crystal, system, functional, remark, atomic-sphere magnetic moment of the OH group at t = 54.31 fs [μ_B]
"hydroxylated MgO(111), with 13.1 bridging OH per nm²", "recoil ejection of OH from the surface, 0.91 nm² cell, 0 K, one simulation of a 6.9 eV kick along the outward normal to the whole OH unit, which is anchored by 3 O-Mg bonds and whose O sits 0.96 Å below the top atom", r²SCAN molecular dynamics, the fragment may still share charge with the slab where its flight was stopped, 0.00